DFT results

BaSiTeO6 (P312) by DFT (r2SCAN) → E_form -2.29 eV per atom
Zn2Ga2O5 (zinc gallium oxide) (R3m, No. 160) by hybrid DFT (HSE06) → theoretical smallest direct gap 3.00 eV, theoretical band gap with SOC 2.99 eV
MgBeTe2 (magnesium beryllium telluride) (I-42d, No. 122) by derived from a search for surface states (r²SCAN) (remark: may differ on a face or cut of like energy) → fraction of the bulk semilocal band gap retained at the surface 100 %
Ca2BeSi2O7 (P-421m, No. 113) by G0W0@r²SCAN → theoretical minimum direct gap minus fundamental gap from G0W0, excluding exciton binding 0.30 eV
Ca7ZnZr8(BO3)16 (R-3, No. 148) by PBE0 → average volume per atom 11.2 Å^3/atom
DyAsO4 (I41/amd, No. 141), ion: O, by: vacancy, directions: 1 by a learned potential (on structures that it relaxed and DFT didn't) (remark: here with no correction for the supercell's size) → O vacancy migration barrier along the lowest-energy path (machine-learning potential) 1.71 eV
AgIn31Sn16S16 (silver indium tin sulfide) (P2, No. 3) by hybrid DFT (HSE06) → theoretical E_g 0.41 eV
Pb3(BO3)2 (C2/m, No. 12) by hybrid DFT (HSE06) → theoretical E_g 3.75 eV